First-principles data

Calculations on tetragonal Mg2Sc3Ag [P4/mmm, tetragonal] with WC yield a density of electronic states g(E) within roughly 0.2 eV on either side of the Fermi level of 1.083 states/eV per atom.
With HSE06, we obtain for Ga2AlB3N2As4 [Cm] an average volume per atom of 14.5 A^3/atom.